DFT results

According to PBE0-D3(BJ)//ωB97X-D3(BJ), the gas-phase dissociative ionization e⁻ + NEt3 → NEt2 + C2H5⁺ + 2 e⁻ (parent molecule: triethylamine) has a thermochemical threshold energy at 0 K of 11.13 eV.

According to ωB97M-V/SMD//B3LYP-D4, the third transition state in the aqueous cleavage of the Si-Si bond of Si(OH)-Si at a corner of a ten-atom cage cut from silicon and capped with H, as on a (111) face (a cluster model of silicon) by water (3 further explicit waters, in pure water, associative path; at this point: 2 H transfers) has an intrinsic atomic orbital charge on the central Si of 1.09 e and an intrinsic atomic orbital charge on the leaving Si of -0.13 e.

At the rev-vdW-DF2//r²SCAN+rVV10 level, the reaction Ti* + Hacac(g) → Ti(acac)* + H* (on O) at a top Ti atom (originally bonded to 5 O) on bare TiO2 anatase (101) (surface area of 1.55 nm² per cell) (remark: not checked against measurements) shows a reaction energy of the ligand's uptake of -1.19 eV.

According to r²SCAN-D4/SMD//B3LYP-D4, the aqueous cleavage of the Si-O bond of SiF3-OSO2OH (a cluster model of SiO2 in sulfuric acid) by HF2⁻ (associative pathway, 3 additional explicit waters, etchant concentration 1 mol/L) (remark: this method missed its lab check) has a Gibbs energy of the reactant complex relative to the separated reactants (25 °C) of -73.4 kJ/mol, a Gibbs energy of the first intermediate relative to the separated reactants (adduct, 25 °C) of -118.1 kJ/mol, a Gibbs energy of the second transition state relative to the separated reactants (Si-O forms, 25 °C) of -99.1 kJ/mol, a Gibbs energy of the second intermediate relative to the separated reactants (adduct, 25 °C) of -115.6 kJ/mol, a Gibbs energy of the third transition state relative to the separated reactants (Si-O breaks and 2 H transfers, 25 °C) of -102.1 kJ/mol and a Gibbs energy of the product complex relative to the separated reactants (25 °C) of -147.6 kJ/mol.

At the rev-vdW-DF2 level, the reaction AlH3(N(CH3)3)* → AlH3* + N(CH3)3* on Mo(110) precovered with 10.7 F per nm² (in-plane cell area 1.12 nm²) (remark: this method missed its lab check on clean surfaces' barriers; the layer has a lower arrangement that the search missed; the barrier may be too high, as the path starts above the reactants' lowest state; the layer rearranges into a higher form than its reference, and a lower one may exist; the clean surface was searched harder than the layer; only an estimate, as no saddle converged) shows an energy of the transition state less that on the clean surface, both relative to the gas of 0.68 eV.

At the HSE06 on r²SCAN geometries level, a Ga atom (bonded to 4 O; 3.03 Å from the defect) at an O vacancy holding one H (charge -1; as H on metal; the missing O was bonded to 2 In and 1 Ga; nearest metals Ga at 1.8 Å, In at 2.2 Å, Zn at 2.7 Å, Ga at 3.0 Å and In at 3.2 Å) in low-density a-InGaZnO4 model with ρ = 4.75 g·cm⁻³ (remark: such values missed their lab check; a learned potential made the glass; it may ionize in a larger cell; metals trap two of the electrons, and in HSE06 such forms are almost never as stable as charge +1) shows a quadrupole coupling C_Q of ⁷¹Ga of 16.0 MHz.

According to ωB97M-V/SMD//B3LYP-D4, the aqueous oxidation of the In-P bond of In(OH)2(H2O)-PH2 (a cluster model of InP) by Cl2 (3 further explicit waters, etchant at 1 mol/L, multistep oxidation) (remark: this method missed its lab check; in ωB97M-V/SMD it lies below a neighboring minimum, so is no barrier from that side; includes the metal's uptake of water; the metal may hold too few waters) has a Gibbs energy of the first transition state relative to the separated reactants (P-Cl forms and Cl-Cl breaks, 25 °C) of 4.5 kJ/mol.

According to r²SCAN+rVV10, the reaction RuO4 → RuO3* + O* at a full inhibitor layer of trimethoxy(propyl)silane (bound by Si(nPr)(OMe)3 → SiC6H15O3* + ½ H2; 1.9 per nm²) on bare Ru(0001) (1.57 nm² cell) (remark: not checked against measurements; a structure isn't fully relaxed; from a constrained structure, not a true saddle) has a transition-state energy (relative to the separated reactants) of -4.83 eV and a shift of the transition-state energy by the inhibitor (inhibited less uninhibited surface, each at its best site) of 0.43 eV.

At the r²SCAN with HSE06 band edges level, a B_N center in ordered In0.125Al0.875N (Cm, #8) (ordered alloy structure, 2a position with 4 bonds to Al averaging 1.94 Å in the host, μ − μ(element) = -2.55 eV for B and -0.2 eV for N) (remark: an unsure finite-size correction; not checked against measurements) shows a formation energy with Fermi level at valence band top (charge +4) of 3.21 eV and a formation energy with Fermi level at valence band top (charge +3) of 4.52 eV.

At the r²SCAN level, interstitial H in amorphous Ga-Zn-O with an Ga/Zn atomic ratio of 1/1 (charge state +1, OH group bound to Ga (1.83 Å) and Zn (2.00 Å) through O, H···O distance to the next O 1.46 Å) (remark: a learned potential made the glass; this method's wavenumbers just missed their lab check) shows a harmonic O-H stretch wavenumber of 2374 cm-1, a O-H bond length of 1.035 Å and a Bader charge of H of 0.62 e.

At the detailed balance with unit sticking on rev-vdW-DF2 level, SiCl3N(CH3)2 on the Si-terminated IrSi(011) surface (axes b < a < c) (remark: this method missed its lab check on binding energies) shows a log10 of the desorption rate constant in s⁻¹ (200 °C) of 8.1, a log10 of the desorption rate constant in s⁻¹ (300 °C) of 9.9 and a log10 of the desorption rate constant in s⁻¹ (400 °C) of 11.1.

At the r²SCAN-D4//ωB97X-D3(BJ) level, loss of a neutral Ga atom on electron ionization of gaseous Ga(NH2) to leave NH2⁺ and 2 free electrons (remark: not checked against measurements) shows a thermochemical threshold energy at 0 K of 14.65 eV.

According to r²SCAN+rVV10, the tetragonal (P42/nmc) phase of HfO2 doped with Sc on 12.5% of cation sites, with 3.12% of the O sites vacant for charge compensation (-2% biaxial strain relative to the polar phase's (111) plane, lowest-energy orientation for this phase, one Hf28Sc4O62 SQS cell) (remark: the tetragonal cell is distorted, and is tetragonal only on average) has a mean Bader charge of Sc of 2.11 e, a mean Bader charge of Hf of 2.73 e and a mean Bader charge of O of -1.37 e.

At the r²SCAN-D4//ωB97X-D3(BJ) level, the reactant complex of the gas-phase ligand exchange Ir(EtCp)(chd) + Al(CH3)3 → Ir(CH3)(chd) + Al(EtCp)(CH3)2 (singlet; chd: 1,3-cyclohexadiene) (remark: not checked against measurements) shows an enthalpy at 298 K relative to the separated reactants of -23.4 kJ/mol.

According to r²SCAN+rVV10, BCl3 adsorbed on a free monolayer of WS2 (coverage 0.72 per nm², intact) has a shortest nonbonded distance from adsorbate Cl to surface S of 3.75 Å and a largest change in B-Cl bond length on adsorption of 0.001 Å.

According to r²SCAN-D4//ωB97X-D3(BJ), the gas-phase dissociative electron attachment e⁻ + BH2(tBu) → BH2 + tBu⁻ (remark: not checked against measurements) has a thermochemical threshold energy at 0 K of 3.92 eV.

At the HSE06 ΔSCF on r²SCAN+rVV10 geometries level, an O atom (in a molecule with no bond to the surface; bonded to C and Si; accepting an H bond from O) of intact adsorbed SiMe3(OEt) on α-cristobalite SiO2(101) surface with 4.9 single silanol groups per nm² (adsorption density 0.61 nm⁻²) (remark: its lab check passed, but had no case like this) shows a core-level O 1s binding energy (from the vacuum level of the adsorbate-free surface, calibrated to one measured line) of 537.71 eV and a core-level O 1s binding-energy shift (relative to the substrate's own line) of -0.24 eV.

At the HSE level, a Sc_Al center in AlAs (each chemical potential set to the energy per atom of the pure element) (remark: a hybrid suits this metal reservoir poorly; not checked against measurements) shows a formation energy with Fermi level in mid gap of -0.43 eV, a most stable charge with Fermi level in mid gap of 0.00 e and a formation energy with Fermi level at valence band top (charge 0) of -0.43 eV.

According to PBE0-D3(BJ)//ωB97X-D3(BJ), the gas-phase dissociative ionization e⁻ + MnO3 → MnO2 + O⁺ + 2 e⁻ (remark: not checked against measurements; the double hybrid and the other functionals disagree) has a thermochemical threshold energy at 0 K of 17.32 eV.

According to DD-RSH-CAM, a Ti_i center in CaF2 (Fm-3m, #225) (remark: the guest may have taken a host atom's site) has a distance from the Ti atom to its nearest neighbour, F (charge +4) of 1.87 Å and a distance from the Ti atom to its nearest neighbour, F (charge +3) of 1.94 Å.

According to HISS, substitutional N at the O site in a-InGaZnO with In:Ga:Zn = 5:1:6 (at an O site with original bond lengths of 1.94, 1.97 and 2.03 Å (Zn–O) and 2.10 Å (In–O)) (remark: a learned potential made the glass; not checked against measurements, and a related check on crystals missed; a single hole may be bound too weakly; one site in one model) has an effective correlation energy U of 0.11 eV.

According to r²SCAN, In2O3 in the Ia-3 structure with 1.56% substitution of In by Al (4.8×10²⁰ cm⁻³) (dopants: neutral and periodic, site neighbors: 6 O, lattice: undoped r2SCAN, site symmetry: -3, SOC: off) (remark: not checked against measurements; another form is close in energy, and other methods may prefer it) has a dopant scattering potential for electrons (rms matrix element times cell volume, between states 0.54 Å⁻¹ apart and 0.99 eV from the band edge) of 37 eV Å³.

According to harmonic transition-state theory on r²SCAN+rVV10//rev-vdW-DF2, F loss from SiHF* to give SiH* and F* on the Si-terminated (111) facet of C54-type TiSi2 already carrying 17.6 Si adatoms per nm² (in-plane cell area 1.36 nm²) (remark: the same calculation in rev-vdW-DF2 missed its lab check on clean surfaces' barriers; the surface itself rearranges; the layer rearranges into a lower form than its reference; an adsorbed state may be short-lived; the layer has a lower arrangement that the search missed; the search may have missed a lower arrangement of the layer) has a log10 of the backward rate constant in s⁻¹ (300 °C, per site at unit coverages) of 3.0.

At the ωB97M-V//ωB97X-D3(BJ) level, the gas-phase dissociation MoOCl(NH2)⁺ → MoOCl⁺ + NH2 (remark: not checked against measurements) shows a dissociation energy at 0 K of 3.83 eV.

According to HSE, a Rh_Si center in beta-Si3N4 (lowest-energy configuration for each charge state) (remark: the supercell may bias an open shell's anisotropy; a doubtful electronic state; not checked against measurements) has a transition level above the valence band top at a hydrostatic volume change of -1.5% (+1/0) of 1.117 eV, a transition level above the valence band top at a hydrostatic volume change of +1.5% (+1/0) of 1.097 eV, a transition level above the valence band top at +2% biaxial strain in the (001) plane (+1/0) of 1.031 eV, a transition level above the valence band top at -1% strain under uniaxial stress along [100] in the most favourable orientation (+1/0) of 1.092 eV and a transition level above the valence band top at +1% strain under uniaxial stress along [100] in the most favourable orientation (+1/0) of 1.026 eV.

At the GGA-PBEsol level, polar orthorhombic (Pca21) Hf0.5Zr0.5O2 ((101) film at -3% biaxial strain, one quasi-random Hf16Zr16O64 cell, single domain, axis 1 the long one and 3 along the polarization as counted from fluorite) (remark: not checked against measurements) shows an elastic constant C44 of 94 GPa, an elastic constant C55 of 98 GPa and an elastic constant C66 of 143 GPa.

According to PBE0-D3(BJ), the gas-phase reaction GeEt2 → GeHEt + C2H4 (remark: not checked against measurements) has a reaction enthalpy at 298 K of 131.1 kJ/mol and a reaction entropy at 298 K and 1 bar of 151 J/(mol K).

According to rev-vdW-DF2, the reaction CCCC* → 2 C2* on Ni-terminated δ-Ni2Si(100) (axes b < a < c) has a C-C distance in the transition state (breaking bond) of 2.05 Å, a magnitude of the transition state's imaginary frequency (rigid slab) of 428 cm-1, a net Bader charge on the adsorbate in the transition state of -3.33 e and a zero-point correction to the forward barrier of -0.05 eV.

According to r²SCAN-D4//PBE0-D3(BJ), the gas-phase reaction [HfBr4]2 → 2 HfBr4 (remark: not checked against measurements) has a dissociation enthalpy at 298 K of 15.0 kJ/mol.

According to detailed balance with unit sticking on RPBE//rev-vdW-DF2, SiCl2 adsorbed on Si-terminated PtSi(011) (axes b < a < c) (remark: the same calculation in rev-vdW-DF2 missed its lab check on binding energies) has a log10 of the desorption rate constant in s⁻¹ (200 °C) of 3.2, a log10 of the desorption rate constant in s⁻¹ (300 °C) of 5.6 and a log10 of the desorption rate constant in s⁻¹ (400 °C) of 7.2.

At the LAK on r²SCAN+rVV10 geometries level, 2H-MoTe2:Nb (P63/mmc, [Nb] = 4.1×10²⁰ cm⁻³, 3.12% of Mo sites) (bulk layered material, ordered neutral dopants, lattice constants fixed at pristine r2SCAN+rVV10 values, SOC neglected) (remark: the same calculation in HSE06 missed its lab check) shows an optical effective mass along c (undoped host with as many holes in rigid bands) of 1.81 m_e and an optical effective mass perpendicular to c (undoped host with as many holes in rigid bands) of 0.965 m_e.

According to harmonic transition-state theory on r²SCAN+rVV10//rev-vdW-DF2, the reaction Ir(hfac)(CO)2* → Ir(hfac)(CO)* + CO* on Ir(211) (hfac: hexafluoroacetylacetonate) (remark: the same calculation in rev-vdW-DF2 missed its lab check on barriers) has a log10 of the forward rate constant in s⁻¹ (200 °C) of 12.8, a log10 of the forward rate constant in s⁻¹ (300 °C) of 12.8, a log10 of the forward rate constant in s⁻¹ (400 °C) of 12.8, a log10 of the backward rate constant in s⁻¹ (300 °C, per site at unit coverages) of 5.1 and a log10 of the reaction probability per collision from the gas (300 °C) of 0.0.